ordered NiSb₀.₅As₀.₅ (Pbcm, no. 57)
functional: DFT (r2SCAN)
total DOS at the Fermi energy calculated with SOC: 0.47 per eV per atom

HfRh₆As₄ (P6̄m2, no. 187)
functional: DFT (r2SCAN)
total DOS at the Fermi energy calculated with SOC: 0.48 per eV per atom

MgSn3 (I4/mmm)
functional: DFT (r2SCAN)
total DOS at the Fermi energy calculated with SOC: 0.49 per eV per atom

Y₃Pd₁₂Sn (P4/mmm, no. 123)
functional: DFT (r2SCAN)
total DOS at the Fermi energy calculated with SOC: 0.30 per eV per atom